Calculated properties

Task: estimate the r2SCAN ΔSCF on r2SCAN+rVV10 geometries result for a C atom (in CH3O; bonded to 3 H and O) of reacted MeOH (split into CH3O (on Mo) and H (on Mo)) on bare Mo(110) (coverage 0.89 per nm²) (remark: other products may be lower).
Answer: binding energy Eb of the carbon 1s level with respect to the Fermi energy after calibration to one experimental line 286.30 eV

Task: estimate the r2SCAN ΔSCF on r2SCAN+rVV10 geometries result for a C atom (in CH3Zn; bonded to 3 H and Zn) of reacted ZnMe2 (split into CH3Zn (on O) and CH3 (on Al)) on Al2O3(0001) (α phase, clean surface) (adsorbate coverage of 0.73 per nm²) (remark: its lab check passed, but had no case like this; other products may be lower).
Answer: C 1s core ionization energy (relative to the vacuum level of the surface with no adsorbate, calibrated using one experimental peak) 288.01 eV

Q: What does PBEsol ΔSCF on r2SCAN+rVV10 geometries give for a C atom (bonded to 3 F and C; C-F 1.35 Å, C-C 1.52 Å) of intact adsorbed hexafluoroacetylacetone (enol) on clean Ru(0001) (adsorbate coverage of 0.99 per nm²) (remark: its lab check passed, but had no case like this)?
A: The binding energy Eb of the carbon 1s level with respect to the Fermi energy after calibration to one experimental line is 290.89 eV.

Q: What does RPBE ΔSCF on r2SCAN+rVV10 geometries give for a C atom (bonded to O and Mo; one of 4 alike) of intact adsorbed Mo(CO)6 on bare NiAl (110) substrate (adsorbate coverage of 1.08 per nm²) (remark: its lab check passed, but had no case like this; at best metastable, as a reacted form is lower)?
A: The binding energy Eb of the carbon 1s level with respect to the Fermi energy after calibration to one experimental line is 286.04 eV.

Task: estimate the r2SCAN ΔSCF on r2SCAN+rVV10 geometries result for a C atom (in a molecule with no bond to the surface; bonded to 3 H and Si; one of 2 alike) of intact adsorbed SiMe2(NMe2)2 on (101)-oriented α-cristobalite SiO2 with a single-silanol surface concentration of 4.9 × 10¹⁴ cm⁻² (adsorbate coverage of 0.61 per nm²) (remark: its lab check passed, but had no case like this).
Answer: C 1s core ionization energy (relative to the vacuum level of the surface with no adsorbate, calibrated using one experimental peak) 290.03 eV

Q: What does PBEsol ΔSCF on r2SCAN+rVV10 geometries give for a C atom (in C6H15NSi; bonded to 3 H and C; one of 3 alike) of reacted SiH3(NiPr2) (split into C6H16NSi (on W) and H (on W)) on clean W(110) (adsorbate coverage of 0.88 per nm²) (remark: its lab check passed, but had no case like this; other products may be lower; the hole is probably overscreened in this small cell; a charge-transfer final state, so the main line may lie higher)?
A: The binding energy Eb of the carbon 1s level with respect to the Fermi energy after calibration to one experimental line is 285.17 eV.

Task: estimate the HSE06 ΔSCF on r2SCAN+rVV10 geometries result for a C atom (bonded to 3 H and C; one of 2 alike) of intact adsorbed tricarbonyl(2,3-dimethylbutadiene)ruthenium on hydroxylated m-HfO2(-111) with terminal and bridging OH coverages of 2.3 and 2.3 nm⁻² (adsorbate coverage of 0.76 per nm²) (remark: its lab check passed, but had no case like this).
Answer: C 1s core ionization energy (relative to the vacuum level of the surface with no adsorbate, calibrated using one experimental peak) 290.29 eV

Q: What does PBEsol ΔSCF on r2SCAN+rVV10 geometries give for a C atom (bonded to H, N and C, and to N of the surface; one of 2 alike) of intact adsorbed pyridine on β-Si3N4 (0001) surface without adsorbates (adsorbate coverage of 0.67 per nm²) (remark: its lab check passed, but had no case like this; the surface is metastable, as it has a lower form)?
A: The C 1s core ionization energy (relative to the vacuum level of the surface with no adsorbate, calibrated using one experimental peak) is 291.77 eV.

Task: estimate the PBEsol ΔSCF on r2SCAN+rVV10 geometries result for a C atom (in C4H13N2Si; bonded to 3 H and N; C-N 1.45 Å) of reacted SiH(NMe2)3 (split into C4H13N2Si (on Si) and C2H6N (on Si)) on bare Si(100), with buckled dimers (p(2×2)) (coverage 0.85 per nm²) (remark: its lab check passed, but had no case like this; other products may be lower).
Answer: C 1s core ionization energy (relative to the vacuum level of the surface with no adsorbate, calibrated using one experimental peak) 290.89 eV

Q: What does r2SCAN ΔSCF on r2SCAN+rVV10 geometries give for a C atom (in C4HF5, which has no bond to the surface; bonded to H and 2 C) of reacted hexafluorobutadiene (split into C4HF5 (with H from the slab, with no bond to the surface) and HF (with H from the slab, with no bond to the surface)) on O-terminated TiN(111) (1 ML of O on the sites of the next N layer, with H on one third of the O atoms) (adsorbate coverage of 1.08 per nm²) (remark: its lab check passed, but had no case like this; an idealized termination; other products may be lower; a charge-transfer final state, so the main line may lie higher)?
A: The binding energy Eb of the carbon 1s level with respect to the Fermi energy after calibration to one experimental line is 285.00 eV.

Q: What does PBEsol ΔSCF on r2SCAN+rVV10 geometries give for a C atom (in C5H5Co; bonded to H, 2 C and Co; one of 5 alike) of reacted CoCp(CO)2 (split into C5H5Co (on Ir) and 2 × CO (on Ir)) on clean Ir(111) (adsorbate coverage of 0.98 per nm²) (remark: its lab check passed, but had no case like this; other products may be lower)?
A: The binding energy Eb of the carbon 1s level with respect to the Fermi energy after calibration to one experimental line is 284.12 eV.

Task: estimate the r2SCAN ΔSCF on r2SCAN+rVV10 geometries result for a C atom (bonded to 2 H, N and C) of gaseous 2-dimethylaminoethanol (Hdmae) (isolated molecule).
Answer: C 1s core ionization energy (vacuum-level reference, calibrated using one measured peak) 291.40 eV, C 1s binding energy shift relative to C bonded to 4 H in gas-phase CH4 0.56 eV, C 1s CLS in the initial-state approximation, relative to C bonded to 4 H in an isolated CH4 molecule 1.36 eV and C 1s BE shift due to final-state effects, referenced to C with 4 bonded H neighbors in CH4 vapor -0.80 eV

Task: estimate the PBEsol ΔSCF on r2SCAN+rVV10 geometries result for a C atom (bonded to 3 C and Sr; one of 10 alike) of gaseous bis(pentamethylcyclopentadienyl)strontium (Sr(C5Me5)2) (isolated molecule) (remark: its lab check passed, but lacked some of these elements).
Answer: C 1s core ionization energy (vacuum-level reference, calibrated using one measured peak) 288.94 eV and C 1s binding energy shift relative to C bonded to 4 H in gas-phase CH4 -1.90 eV

Q: What does r2SCAN ΔSCF on r2SCAN+rVV10 geometries give for a C atom (bonded to H, C and 2 Co) of intact adsorbed dicobalt hexacarbonyl tert-butylacetylene on clean Rh(111) (adsorbate coverage of 1.01 per nm²) (remark: its lab check passed, but had no case like this; at best metastable, as a reacted form is lower)?
A: The binding energy Eb of the carbon 1s level with respect to the Fermi energy after calibration to one experimental line is 283.53 eV.

Task: estimate the r2SCAN ΔSCF on r2SCAN+rVV10 geometries result for a C atom (bonded to 3 H and N; one of 4 alike) of gaseous bis(dimethylamino)dimethylsilane (SiMe2(NMe2)2) (free molecule).
Answer: C 1s core ionization energy (vacuum-level reference, calibrated using one measured peak) 291.00 eV, C 1s binding energy shift relative to C bonded to 4 H in gas-phase CH4 0.16 eV, C 1s CLS in the initial-state approximation, relative to C bonded to 4 H in an isolated CH4 molecule 0.90 eV and C 1s BE shift due to final-state effects, referenced to C with 4 bonded H neighbors in CH4 vapor -0.74 eV